Calculated properties

## fluorinated monoclinic HfO2(-111), with 18.3 F per nm², surface O atom (bonded to 3 Hf; 4.6 Å below the adsorbate-free surface's top heavy atom; one of 3 alike) beside reacted F2 (split into 2 × F (on Hf)), coverage 0.76 per nm²
PBEsol ΔSCF on r²SCAN+rVV10 geometries results
remark: its lab check passed, but had no case like this; the surface is metastable, as it has a lower form; other products may be lower
O 1s core-electron binding energy (CEBE) from the adsorbate-free substrate's vacuum level on a scale anchored to one measured line: 537.39 eV
O 1s binding energy shift relative to the substrate peak: -0.44 eV

## InGaZnO$_4$ quenched into the amorphous state at 3 K ps⁻¹, In atom (bonded to 5 O; 3.11 Å from the defect) at interstitial H (charge -1; as H on metal; nearest metals Zn at 1.6 Å, Zn at 1.8 Å, Ga at 2.8 Å, Ga at 3.0 Å and In at 3.1 Å)
HSE06 on r²SCAN geometries results
remark: such values missed their lab check, which had only other elements; a learned potential made the glass; usually not the lowest form at this charge; the sign means little, as η is near 1
nuclear quadrupole interaction constant C_Q(¹¹⁵In): -234 MHz

## Pd6 cluster on Mo(110), most stable structure that is 3D or stands on the surface
r²SCAN+rVV10 results
closest Pd···Pd contact within the cluster: 2.60 Å
closest contact with a surface Mo atom: 2.49 Å
cluster charge by Bader (QTAIM) partitioning: -2.44 e
sum of the Hirshfeld spin moments of the cluster atoms: 0.0 μB
adhesion energy relative to the free cluster frozen in its supported geometry (positive = bound): 17.71 eV

## bimolecular gas-phase exchange TaI$_5$ + Al(C$_2$H$_5$)$_3$ → Ta(C$_2$H$_5$)I$_4$ + Al(C$_2$H$_5$)$_2$I
r²SCAN-D4//ωB97X-D3(BJ) results
remark: not checked against measurements
heat of reaction ΔH at 298 K: -48.9 kJ/mol

## the reaction CH3C(C)C(C)CH3* → CH3C(C)CCH3* + C* on Ru(0001)
harmonic transition-state theory on rev-vdW-DF2 results
remark: this method missed its lab check on barriers
log10 k$_{fwd}$ (s⁻¹) at 200 °C: -0.1
log10 k$_{fwd}$ (s⁻¹) at 300 °C: 2.2
log10 k$_{fwd}$ (s⁻¹) at 400 °C: 3.8
300 °C reverse rate constant per site at unit coverages, log10(k/s⁻¹): 4.6

## BH$_3$* dissociation to BH$_2$* + H* on Cl/Rh(111) with 7.0 Cl atoms/nm², 1.01 nm² surface supercell
rev-vdW-DF2 results
remark: this method missed its lab check on clean surfaces' barriers
intrinsic activation energy of the surface step, from the adsorbed reactant: 0.04 eV
E$_a$ of the reverse step, with the products adsorbed apart as the reference: 0.36 eV
change in apparent activation energy relative to the clean surface, both measured from the gas phase: 1.17 eV

## dissociative electron ionisation of isolated Rh(OAc)$_2$ (products: Rh(OAc), rearranged OAc⁺, 2 e⁻)
B2GP-PLYP-D3(BJ)//ωB97X-D3(BJ) results
remark: not checked against measurements
thermodynamic threshold energy at 0 K: 11.59 eV

## bond scission in adsorbed cyclo[CH$_2$CH$_2$CHCHCH] yielding CpH(ads) and H(ads) on RhAl(110) with a terminating layer of Al and Rh
rev-vdW-DF2 results
remark: this method missed its lab check
intrinsic activation energy of the surface step, from the adsorbed reactant: 0.74 eV

## reaction Ir(MeCp)(cod)* → Ir(cyclo[CCH2CH2CHCHCH2CH2CH])(MeCp)* + H* on Ir(111), cod: 1,5-cyclooctadiene
harmonic transition-state theory on r²SCAN+rVV10//rev-vdW-DF2 results
remark: the same calculation in rev-vdW-DF2 missed its lab check on barriers; no saddle was found on the path
log10 k$_{fwd}$ (s⁻¹) at 200 °C: 12.0
log10 k$_{fwd}$ (s⁻¹) at 300 °C: 12.0
log10 k$_{fwd}$ (s⁻¹) at 400 °C: 12.1
300 °C reverse rate constant per site at unit coverages, log10(k/s⁻¹): -13.3
log10 of the reactive uptake coefficient per gas-surface collision at T = 300 °C: 0.0

## α-diniobium carbide [Pnma, No. 62], r2SCAN-relaxed structure, b < c < a
r²SCAN + spin-orbit coupling + Boltzmann transport with a constant relaxation time results
remark: the same calculation in r2SCAN missed its lab check on Hall coefficients for a constant mean free path
weak-field ordinary Hall coefficient at 295 K with the magnetic field along the a axis: -10.0 ×10⁻¹⁰ m³/C
ordinary Hall coefficient R$_0$ at 295 K in a weak field parallel to b (negative for electron-like carriers): -56.6 ×10⁻¹⁰ m³/C
ordinary part of the weak-field Hall coefficient at 295 K for H//c (R$_H$ < 0 if electron-like): -17.5 ×10⁻¹⁰ m³/C
low-field ordinary Hall constant at 295 K, averaged over field directions (positive if hole-like): -28.1 ×10⁻¹⁰ m³/C

## α-quartz silica, vacancy on the Si sublattice neighboring C on the Si site, charge -4, C1 symmetry, local vibrational mode: the 2nd highest of 2
DFT-r2SCAN results
remark: its lab check passed, but had no case like this; the structure may be metastable in r2SCAN; may lie within the host's longitudinal optical band
¹²C→¹³C isotope shift of the harmonic frequency for the defect's C atom: -21.8 cm-1
harmonic isotopic shift on replacing ¹⁶O with ¹⁸O at a site 1.33 Å from the defect's C: -12.1 cm-1

## diffusion of the Si vacancy along the coincidence interface of Si-terminated CoSi2(111) with β-Si3N4(0001), 4:1 coincidence cell, rotation angle 0°, Si$_3$N$_4$ strained by -1.2% and -1.2%
DFT-PBEsol results
remark: the same calculation in r2SCAN missed its lab check; an idealized interface
migration activation energy E$_a$,m parallel to [-101]: 1.26 eV
migration activation energy E$_a$,m parallel to [1-21]: 1.26 eV
excess migration barrier over bulk for the easiest direction: -0.47 eV
migration barrier in the easiest direction minus the bulk's, plus the segregation energy: -0.93 eV

## otherwise H-covered 4H-SiC(000-1), reaction PH2* → PH* + H* (decomposition of an adsorbed fragment; the group's H moves to a surface C atom that is two bonds from its site) at two neighbouring top atoms (C-PH2 and bare C), surface cell area 0.98 nm²
transition-state theory on HSE06-D3(BJ)//r²SCAN+rVV10 results
remark: r2SCAN+rVV10 missed its lab check on barriers
log10 of the rate coefficient for crossing the barrier, in s⁻¹, at 1100 °C: 11.2
log10 of the rate coefficient for crossing the barrier, in s⁻¹, at 1350 °C: 11.4
log10 of the rate coefficient for crossing the barrier, in s⁻¹, at 1600 °C: 11.6

## cleavage of free SiCl$_3$(SH)⁺ into SiCl$_3$ and SH with the charge remaining on SiCl$_3$
ωB97M-V//ωB97X-D3(BJ) results
remark: not checked against measurements
0 K dissociation energy: 1.61 eV

## clean (110) surface of RuAl, surface Ru atom (bonded to H, 6 Al and 4 Ru, and to As of the adsorbate; 0.1 Å above the adsorbate-free surface's top heavy atom; one of 2 alike) beside reacted AsH3 (split into AsH (on Al and Ru) and 2 × H (on Ru)), areal coverage of 1.00 per square nanometer
RPBE ΔSCF on r²SCAN+rVV10 geometries results
remark: its lab check passed, but had no case like this; its calibration, in a metal, may not carry over; other products may be lower
ruthenium 3d5/2 electron binding energy below the Fermi level after calibration against a single experimental peak: 279.03 eV

## vacuum-separated Hf$_{0.5}$Zr$_{0.5}$O$_2$ (001) slab containing 6 cation planes and constructed from the non-centrosymmetric orthorhombic structure (space group Pca2_1), polar axis along c, alternating Hf and Zr planes, 1 H$_2$O adsorbed on each surface and 1 H⁺ transferred from the positive to the negative surface per 26 Å² cell
one-shot HSE06 on r²SCAN+rVV10 orbitals and geometries results
remark: not checked against measurements; rough, as the bare film leaves this phase
cumulative H$_2$O adsorption energy per cell on the initially bare film (negative if energetically favoured): -2.371 eV

## amorphous indium gallium zinc oxide with an atomic ratio of In:Ga:Zn = 3:1:1, In atom (bonded to 6 O; 2.76 Å from the defect) at interstitial H (charge -1; as a hydroxyl; nearest metals Ga at 2.3 Å, In at 2.5 Å, In at 2.5 Å, In at 2.8 Å and Ga at 2.9 Å)
DFT-r2SCAN results
remark: such values missed their lab check, which had only other elements; a learned potential made the glass; it may ionize in a larger cell; metals trap two of the electrons, and in HSE06 such forms are almost never as stable as charge +1; includes a lasting rearrangement of the glass
nuclear quadrupole interaction constant C_Q(¹¹⁵In): -271 MHz
quadrupolar asymmetry: 0.19

## Si DB with Si_2O backbonding near the Al$_2$O$_3$/Si(001) interface, 0.6 Å into the Si from interface 1, the upper (001) face of Si against Al2O3, total charge 0, reaction: Si• + H2O → Si-OH + H
RPBE + transition-state theory with a kT/h prefactor results
remark: one path at one site in one model; the released atom ends up bonded, not free; an end point may not be fully relaxed; more than one step, with one saddle converged; not checked against measurements
zero-point-corrected log10 of the reverse reaction rate in s⁻¹ at 125 °C: 7.1
zero-point-corrected log10 of the reverse reaction rate in s⁻¹ at 400 °C: 9.7

## a Si dangling bond (backed by two O and one Si) near the interface of SiO2 on Si(110), 1.4 Å into the amorphous SiO2 from interface 1
DFT-HSE06 results
remark: one site in one model; this method missed its lab check
E$_t$ − E$_v$ (+1/0), Si: 0.62 eV
depth of the (+1/0) transition level below the Si conduction band edge: 0.51 eV
Fermi level above the amorphous SiO$_2$ VBM at which charge states +1 and 0 have equal formation energy: 4.15 eV
depth of the (+1/0) defect level below the conduction band edge of amorphous SiO$_2$: 3.32 eV

## clean m-ZrO$_2$(-111), surface O atom (bonded to H and 2 Zr; 0.1 Å above the adsorbate-free surface's top heavy atom) beside reacted acetic acid (split into C2H3O2 (on Zr) and H (on O)), areal coverage of 0.75 per square nanometer
r²SCAN on r²SCAN+rVV10 geometries results
remark: other products may be lower
net Bader charge of the oxygen atom in the ground state: -1.29 e
Bader charge on O in the core-hole state, including the charge of the hole: -0.87 e

## hydrogenated amorphous silicon carbonitride (SiCN:H) with 39% H (modelled as Si36N22C28H54), reaction Si-CH3 + NH3 → Si-NH2 + CH4 of one molecule with one Si-CH3 bond, mean over 3 typical bonds
PBE0-D3(BJ) on r²SCAN+rVV10 geometries results
remark: the same calculation in r2SCAN+rVV10 missed its lab check on reaction energies; the glass is a bond-switching model
final-state energy relative to the free reactant molecule and pristine glass (by-product in the gas phase, negative if exoergic): -0.69 eV

## reaction tmeda* → CH3N(CH3)CH2CHN(CH3)CH3* + H* on Si-terminated CoSi2(111), tmeda: tetramethylethylenediamine
rev-vdW-DF2 results
remark: this method missed its lab check
intrinsic activation energy of the surface step, from the adsorbed reactant: 1.13 eV
E$_{TS}$ relative to the gas-phase reactant: -0.51 eV

## bare Si0.5Ge0.5(100), with buckled dimers (p(2×2)) versus amorphous SiO2 with 4.1 OH per nm², initial uptake of AsH3 with no inhibitor, precursor pressure at the surface 10 Pa
transition-state theory on HSE06-D3(BJ)//r²SCAN+rVV10 (no better than guessing on published processes) results
remark: r2SCAN+rVV10 missed its lab check on sticking probabilities; first steps on ideal surfaces, not a film's selectivity; one patch of a glass that a learned potential made; the limits are for a further step that takes 1 s or no time; the slab has a lower form; this approach missed its lab check on selectivity; uptake on bare SiGe may be too low
lower limit of the log10 uptake rate ratio (bare SiGe to SiO$_2$) at 400 °C: 13.6
lower limit of the log10 uptake rate ratio (bare SiGe to SiO$_2$) at 500 °C: 10.2
lower limit of the log10 uptake rate ratio (bare SiGe to SiO$_2$) at 600 °C: 7.5
upper bound on the base-10 logarithm of the ratio of the uptake rate on adsorbate-free SiGe to that on SiO$_2$ at 400 °C: 20.4
upper bound on the base-10 logarithm of the ratio of the uptake rate on adsorbate-free SiGe to that on SiO$_2$ at 500 °C: 18.0
upper bound on the base-10 logarithm of the ratio of the uptake rate on adsorbate-free SiGe to that on SiO$_2$ at 600 °C: 16.2

## cubic Al (aluminum) [Fm-3m, No. 225], exchange of a solute Si atom with a neighboring Al vacancy, 2.83 Å hop along (0, 0.5, 0.5) in fractional coordinates
PBEsol + a wind-force scattering model results
remark: the same calculation in r2SCAN missed its lab check
electron-wind parameter K = ρZ_wind for I ∥ jump vector, counted negative when the wind drives the atom along the electron flow: -293 μΩ cm